Crystal, Space group, System, Method, Frequency of the lowest Γ-point optical mode (negative values denote imaginary frequencies) [1/cm], Mean κ_lat (T = 300 K) [W m⁻¹ K⁻¹], κL perpendicular to c at room temperature [W m⁻¹ K⁻¹], Lattice thermal conductivity parallel to c (300 K) [W m⁻¹ K⁻¹], Average κL at room temperature (isotopically pure) [W m⁻¹ K⁻¹]
MgCdS2, #160, at a pressure of 3 GPa, PBEsol, 49.71, 8.406, 9.332, 6.554, 8.607